Computed values

## Ca2GeO4 [Pnma]
r2SCAN meta-GGA results
bulk modulus K: 93 GPa